formula, case, functional, remark, nuclear quadrupole coupling constant C_Q of ⁶⁷Zn [MHz], η (EFG)
low-density amorphous InGaZnO4 (5.53 g/cm³), "Zn atom (bonded to 4 O and 1 H; to 4 O without the defect; 1.71 Å from the defect) at interstitial H (charge -1; as H on metal; nearest metals Zn at 1.6 Å, Zn at 1.7 Å, Zn at 2.9 Å, Zn at 3.1 Å and In at 3.3 Å)", r2SCAN, such values missed their lab check; a learned potential made the glass; usually not the lowest form at this charge, -12.6, 0.51